Calculated properties

When the reaction cyclo[CCHCHCHCHCH]* → cyclo[CCCHCHCHCH]* + H* on Ir(100) is calculated with rev-vdW-DF2, the C-H separation at the saddle point for the dissociating bond is 1.44 angstrom, the magnitude of the TS imaginary frequency with the slab atoms held fixed is 662 cm-1, the net atomic Bader charges summed over the adsorbate in the transition state is -0.29 e and the ΔE_ZPE‡ for the forward reaction is -0.12 eV.